Formula; Symmetry; Case; Method; Remark; Work function [eV]
titanium zirconium tantalum selenide TiZrTaSe6; -; Cd_Ti defect in a sheet, substitution level 1/4; HSE06 hybrid DFT; -; 5.05
Ni2CuAl4; R-3m; (10-11) surface, 10.4 Å film; HISS; -; 4.31
orthorhombic intermetallic TaPt; Pmma, No. 51; (110) slab, 8.7 Å thick; r2SCAN meta-GGA; -; 4.46
tetragonal palladium silicide Pd4Si; P4/nbm, No. 125; (100) slab, 11.0 Å thick; r2SCAN meta-GGA; -; 4.32
hexagonal titanium niobium aluminum nitride TiNbAlN; P-6m2, No. 187; (11-20) slab, 4.5 Å thick; HSE06 hybrid DFT; -; 3.64
HfNb2Ge; -; (001) film, about 8 Å thick (on the ordered crystal's own axes), with Zr for the outermost Nb; r2SCAN meta-GGA; -; 4.00
gamma-BeCu; -; (110) slab, 15.1 Å thick; DFT (PBEsol); -; 5.17
TiRu6Si5; Cmmm; (010) surface, 12.4 Å film; r2SCAN meta-GGA; -; 4.92
tetragonal lanthanum iron silicide LaFeSi3; I4mm, No. 107; (100) slab, 8.3 Å thick; r2SCAN meta-GGA; doubtful: the cells may be in different spin or electronic states, so their differences needn't come from the stated change; 3.88
tetragonal intermetallic Au2Sn; I4/mmm, No. 139; (101) slab, 13.6 Å thick; DFT (PBEsol); -; 4.38
hexagonal intermetallic Ru4Pt; P63/mmc, No. 194; (10-10) slab, 9.4 Å thick; HSE06 hybrid DFT; -; 4.95
tetragonal barium copper germanide BaCuGe3; I4mm, No. 107; (100) slab, 9.0 Å thick; r2SCAN meta-GGA; -; 3.56
MoRh2Al; P4/mmm; (110) surface, 9.9 Å film; v2-sregTM; -; 4.66
potassium copper oxide K2CuO2; -; slab model of the (110) surface, roughly 11 angstroms thick, using the ordered phase's crystallographic axes, outermost copper atoms replaced by cobalt; DFT-LDA; doubtful: the run may have ended in a false, metastable or unconverged electronic or spin state; 3.78
cubic intermetallic ScZrNi2; Fm-3m, No. 225; (110) slab, 4.5 Å thick; DFT (PBEsol); -; 3.44
tetragonal cerium nickel phosphide CeNi2P2; I4/mmm, No. 139; (100) slab, 3.9 Å thick; DFT (PBEsol); -; 3.68
monoclinic intermetallic SrCa2Cu9; C2/m, No. 12; (100) slab, 12.6 Å thick; DFT (PBEsol); -; 3.37
rhombohedral cobalt platinum nickel silicide CoPtNiSi3; R3m, No. 160; (11-20) slab, 3.7 Å thick; DFT (PBEsol); doubtful: the cells may differ in a second way, such as a distortion that only some of them made, so their differences needn't come from the stated change; 4.86
cubic intermetallic LiMoOsAl; F-43m, No. 216; (110) slab, 8.5 Å thick; r2SCAN+SOC; -; 4.04
MnAsSe4; -; Ti_Mn defect in a sheet, with 25% titanium; HSE06 hybrid DFT; doubtful: this k-mesh is coarse for a metal; 5.52
orthorhombic vanadium tungsten nitride VW3N4; Imm2, No. 44; (100) slab, 7.1 Å thick; DFT (PBEsol); -; 4.55
calcium silver germanide CaAgGe2; -; slab model of the (010) surface, ~8 Å thick, indexed on the ordered crystal's axes; HSE06 hybrid DFT; -; 4.11
tetragonal intermetallic Zr6MoRh; I4/mmm, No. 139; (100) slab, 11.6 Å thick; HISS; -; 4.01
tetragonal intermetallic Mg6AuGa; I4/mmm, No. 139; (100) slab, 4.9 Å thick; HSE06 hybrid DFT; doubtful; 3.88
tetragonal intermetallic V8Ni; I4/mmm, No. 139; (100) slab, 4.3 Å thick; HSE06 hybrid DFT; doubtful: the cells may be in different spin or electronic states, so their differences needn't come from the stated change; 3.74
Pt3CuAl2; P4/mmm; (110) surface, 8.0 Å film; DFT (PBEsol); -; 5.00
tetragonal intermetallic ZrAu2; I4/mmm, No. 139; (100) slab, 8.9 Å thick; HSE06 hybrid DFT; -; 4.06
layered perovskite Sr2RuO4; -; (001) slab, 6.3 Å thick; DFT-LDA; -; 2.77
Hf3RhCo2Al3; P-62m; (10-10) surface, 11.9 Å film; DFT (PBEsol); -; 4.06
orthorhombic intermetallic WPt5; Cmmm, No. 65; (010) slab, 17.6 Å thick; r2SCAN+SOC; -; 5.11
HfAgCuIn; -; (110) film, about 14 Å thick, with Au for the outermost Ag; r2SCAN meta-GGA; -; 4.50
La6SbBi5; C2/m; (010) surface, 6.9 Å film; r2SCAN+D4; -; 3.53